{"compound": "hexagonal cadmium aluminum tin oxide CdAl₂SnO₆", "space_group": "P6̄m2", "method": "SCAN", "remark": "doubtful: it includes the strain energy of another functional's geometry", "energy of formation [eV per atom]": -1.82}
{"compound": "tetragonal GeO₄Si", "space_group": "P4̄m2", "method": "DFT-LDA", "remark": "doubtful: it relaxed to a cell whose proportions differ from the given one's by over 8%", "volume [Å³ per atom]": 10.2}
{"compound": "trigonal palladium cobalt silicide PdCo₂Si₆", "space_group": "P3̄m1", "method": "r2SCAN meta-GGA", "density of states within about 0.2 eV of the Fermi level [states/eV per atom]": 0.244}
{"compound": "trigonal Fe-Co-Mn compound Fe₃Co₂Mn", "space_group": "P3̄m1", "system": "-1% (101̄0) biaxial strain", "method": "DFT-LDA", "theoretical band gap [eV]": 0.00}
{"compound": "orthorhombic Pt-Cu compound PtCu₅", "space_group": "Cmmm", "system": "+2% [001] uniaxial strain, lateral dimensions fixed", "method": "rev-vdW-DF2", "theoretical band gap [eV]": 0.00}
{"compound": "tetragonal hafnium zirconium oxide Hf₃ZrO₈", "space_group": "P4̄2m", "method": "DFT (PBEsol)", "volume [Å³ per atom]": 10.9}
{"compound": "hexagonal diyttrium dioxide sulfide", "space_group": "P3̄m1", "method": "DFT (PBE)", "mean electron mass [electron masses]": 0.68}
{"compound": "rhombohedral Mg₆O₁₂STe", "space_group": "R3̄", "method": "SevenNet-l3i5 (machine-learned potential)", "elastic constant C44 [GPa]": 66.05, "Poisson's ratio (Hill average)": 0.297, "longitudinal speed of sound in a polycrystal [km/s]": 7.637, "transverse speed of sound in a polycrystal [km/s]": 4.100, "elastic Debye temperature [K]": 618.0}
{"compound": "tin scandium telluride SnSc₂Te₄", "system": "2D sheet", "method": "PET-MAD-S 1.6 (machine-learned potential)", "remark": "without LO-TO splitting", "top optical phonon [cm⁻¹]": 243}
{"compound": "V6Cu2CO", "space_group": "P4/mmm", "method": "DFT (PBE)", "energy of formation [eV per atom]": -0.39}
{"compound": "rhombohedral AlCSiTa", "space_group": "R3m", "method": "DFT (PBE)", "volume [Å³ per atom]": 13.3}
{"compound": "tetragonal zirconium tantalum carbide ZrTaC₂", "space_group": "P4/mmm", "method": "DFT (PBE)", "elastic constant C13 [GPa]": 115.2, "elastic constant C33 [GPa]": 626.1, "elastic constant C44 [GPa]": 186.8, "Poisson's ratio (Hill average)": 0.203, "longitudinal speed of sound in a polycrystal [km/s]": 7.317, "transverse speed of sound in a polycrystal [km/s]": 4.465}